With MACE-MPA-0 (machine-learned potential), we obtain for tetragonal EuPdAgAs₂ in P4/nmm, #129 a Voigt–Reuss–Hill shear modulus of 17.72 GPa, an E_Hill of 48.99 GPa, a C11 of 95.90 GPa, a C12 of 46.55 GPa, a C13 of 61.03 GPa and a C33 of 99.33 GPa.